Computed values

| crystal | method | remark | result |
|---|---|---|---|
| SnS2 on HfNBr | HSE06 with r²SCAN's spin-orbit shift | - | computed Eg(HfNBr) 2.972 eV; computed Eg(SnS2) 2.457 eV |
| In0.375Al0.625As0.5625P0.4375/InP heterostructure on InP(001) | HSE06 + SOC | - | ΔEc (InP relative to In0.375Al0.625As0.5625P0.4375) -0.434 eV; ΔEv (In0.375Al0.625As0.5625P0.4375 relative to InP) 0.072 eV; computed Eg(In0.375Al0.625As0.5625P0.4375) 1.747 eV; computed Eg(InP) 1.384 eV |
| cubic TlBr(110) grown on tetragonal CaO2(001) | r²SCAN+rVV10 | - | W_sep 0.44 J m⁻²; shortest interatomic distance across the interface 2.96 angstrom; interfacial dipole 0.06 eV |
| Pm-3m PdCu3(111) on R-3c Cr2O3(0001) | r²SCAN+rVV10 | this method failed a lab check: work of separation | W_sep 1.40 J m⁻² |